[rev-vdW-DF2//r²SCAN+rVV10] hydrogen-terminated germanium (110) with one Ge-H bond per top-layer atom, etch step F2(g) → 2 F (together on the site's own Ge), with the surface's Ge-Ge (the named bond) and Ge-F parted, and Ge-F formed (the first reaction of F2 near the Ge-Ge back bond of (*Ge)(*GeH)2GeF), computational cell spanning 1.36 nm² in the surface plane (remark: not checked against measurements): reactant adsorption energy (negative if bound) = -0.18 eV, energy change on forming the product from the separated reactants = -5.90 eV
[DD-PBE0 on HSE06 geometries] wurtzite aluminum nitride, vacancy–Hf defect pair (VN–HfAl), charge 0, spin 1, about Cs symmetry, nucleus: Al with 3 N at 1.90 to 1.92 Å, 2.92 Å from the atom with the most spin, mean of 2 alike: ²⁷Al nuclear quadrupole coupling constant (NQCC) = 3.99 MHz, net spin within the atom's Voronoi cell = 0.226 electrons
[DD-r²SCAN] rock-salt magnesium oxide, Sc–Sc defect pair (ScMg–ScMg), lowest formation energy configuration for each q (remark: the pair may not be bound; not checked against measurements): ΔV_rel (q = +2, EF = EV) = 10.9 Å^3, ΔV_rel (q = +2, EF = EC) = 31.6 Å^3, (dE_f/dε_∥)_min over orientations, (001) biaxial strain, tension positive, q = +2, EF = E_VBM = -173 meV/%, upper bound over defect orientations of the formation energy change per unit tensile biaxial strain in the (001) plane, charge +2, Fermi level at VBM = -171 meV/%, lowest slope of formation energy vs. tensile strain among defect orientations, uniaxial stress along [110], charge +2, Fermi level at the valence band maximum = -85 meV/%, formation energy change per unit tensile strain under [110] uniaxial stress, highest value over orientations, q = +2, EF at the valence band maximum = -78 meV/%
[r²SCAN+rVV10] T-phase (P42/nmc) Hf₀.₅Zr₀.₅O₂ (112) film with 7 layers of metal ions and vacuum on both sides, pristine surface, alternating planes of hafnium and zirconium, indexed using lattice parameters 3.6, 3.6 and 5.2 Å (remark: not checked against measurements; it may have no barrier to the lower form; only metastable): mean nearest-neighbor cation–anion distance in cation layer 1 from the face with higher E_vac = 2.074 Å, mean nearest-neighbor cation–anion distance in cation layer 2 from the face with higher E_vac = 2.094 Å, mean nearest-neighbor cation–anion distance in cation layer 3 from the face with higher E_vac = 2.138 Å, mean nearest-neighbor cation–anion distance in cation layer 4 from the face with higher E_vac = 2.130 Å, mean nearest-neighbor cation–anion distance in cation layer 5 from the face with higher E_vac = 2.135 Å, mean nearest-neighbor cation–anion distance in cation layer 6 from the face with higher E_vac = 2.092 Å